First-principles data

Crystal & Symmetry & Method & Remark & FrRbAg₂Te₂–FrRbAg₂Se₂ mixing energy (P3̄m1 endmembers as reference) [meV atom⁻¹] \\
\hline
FrRbAg₂TeSe & C2/m, No. 12 & vdW-DF-cx & doubtful: it includes the strain energy of another functional's geometry & 5.441 \\